Q: What does HSE06 with independent particles, at long wavelengths give for orthorhombic CaTiO3 (Pnma) (wavelength: 589)?
A: The HSE06 independent-particle refractive index in the long-wavelength limit is 2.15 and the zero-frequency IPA birefringence from the HSE06 band structure is 0.003.
In the lab, it shows a refractive index of 2.34 (perovskite, at 589 nm) and a size of the birefringence of 0.017 (perovskite, at 589 nm).

Q: What does r2SCAN with the coupling to phonons give for Al₆CuRu₅ (#164) (spin-orbit: if heavy)?
A: The Sommerfeld constant from r2SCAN with any spin-orbit coupling correction included is 12.94 mJ/(mol K²).

Q: What does hybrid DFT (HSE06) give for BiHoS₃ (#161) (remark: 4f levels left out)?
A: The calculated direct band gap is 2.53 eV.

Q: What does r2SCAN with the coupling to phonons give for Ti3ZnO (Cmcm)?
A: The Sommerfeld constant from r2SCAN with any spin-orbit coupling correction included is 9.93 mJ/(mol K²).

Task: estimate the HSE06 with spin-orbit coupling result for SnS₂ (#122).
Answer: conduction-band density of states mass md* on the n-type side 0.42 m₀ and calculated difference between the lowest direct and fundamental band gaps (E_dir − Eg) 0.00 eV

Task: estimate the DFT (r2SCAN) result for Mo₃W₂Si₃ (#72).
Answer: volume 14.2 Å³/atom

Q: What does r2SCAN, from the Fermi surface give for Ir₃Os (#221)?
A: The mean intraband plasma frequency is 9.44 eV.

Task: estimate the DFT (r2SCAN) result for a (2 1 1)-oriented surface of CrNdB₄ (#55).
Answer: specific surface energy 2.28 J m⁻²

Q: What does strained cells' stresses (r2SCAN+rVV10) give for Sn₃SrS₄ (#6)?
A: The P-wave modulus (AMSET input) is 75 GPa.

Q: What does hybrid DFT (HSE06) give for Cd4ZnS5 (R3m)?
A: The calculated direct band gap is 2.23 eV.

Q: What does r2SCAN+rVV10 give for BiRuTe (P21/c) (remark: without LO-TO splitting)?
A: The highest phonon wavenumber at q = 0 (without LO–TO splitting) is 250 cm^-1.

Task: estimate the DFT (r2SCAN) result for InNi₂PbO₆ (#146).
Answer: shear modulus μ 62 GPa and tensile modulus 166 GPa

Q: What does r2SCAN+rVV10 give for Cu₃TeSe₄ (#65)?
A: The magnetic moment is 0.00 μB per atom.

Q: What does r2SCAN, for the best-conducting or the mean polarisation give for HfScN (#187) (remark: above a zero of ε1 at 0.31 eV that is too damped to count)?
A: The lowest plasmon energy for the electric field along the most conductive direction or averaged over directions is 6.83 eV.

Q: What does r2SCAN+rVV10 give for ScTlSe₂ (#166)?
A: The κL along the highest-κ direction at room temperature (r2SCAN, BTE) is 1.95 W m⁻¹ K⁻¹.

Q: What does DFT (r2SCAN) give for Co₉Ge₄B₂ (#121)?
A: The E_f is -0.11 eV/atom.